crystal & system & functional & remark & Hf 4f7/2 binding energy (referenced to the vacuum level of the adsorbate-free surface, calibrated to one measured line) [eV] \\
\hline
hydroxylated monoclinic HfO2(-111), with 2.3 terminal OH and 2.3 bridging OH per nm² & surface Hf atom (bonded to 6 O, and to O of the adsorbate; 1.6 Å below the adsorbate-free surface's top heavy atom) beside the adsorbed product of the step O-H* + Ir(acac)3 → O-Ir(acac)2* + Hacac, coverage 0.76 per nm² & HSE06 ΔSCF on r2SCAN+rVV10 geometries & its lab check passed, but had no case like this; its calibration, in a metal, may not carry over; the product may have lower forms; less sure for a transition metal in a compound & 21.49 \\